Computed values

Within r2SCAN+rVV10 with HSE06 band edges, HfSiO4(100)/Au2O3(100) is found to have a valence offset (film less substrate) of -1.98 eV and a conduction offset (film less substrate) of 2.81 eV.